Crystal  Theory  Remark  Adatom–Cu bond length (shortest) at the most stable site [angstrom]  Height h at the preferred adsorption site, above the top atom of the clean surface [angstrom]  QTAIM (Bader) charge at the minimum-energy site [e]  abs(μ_spin) on the adatom (Hirshfeld, lowest site) [Bohr magnetons]
single Ru adatom on Cu(100) with Ag in a quarter of its top layer  r²SCAN+rVV10  the adatom is metastable, as it's lower once it enters or rearranges the surface; the added element's arrangement is assumed  2.40  1.43  0.01  2.32